Computed values

r²SCAN+rVV10 run on otherwise uncovered (10-10) surface of GaN, reaction Ga(CH3)3(g) + NH2* → NH(Ga(CH3)2)* + CH4(g) (exchange with a surface group; the two bonds swap partners) at a surface Ga atom, next to an H-covered N atom, in-plane cell area 1.32 nm² (remark: the saddle covers only a later part of the step) finished: Bader charge of the reacting N atom at the transition state = -1.42 e, Bader charge of the reacting H atom at the transition state = 0.33 e, Bader charge of the reacting Ga atom at the transition state = 1.47 e, Bader charge of the reacting C atom at the transition state = -0.43 e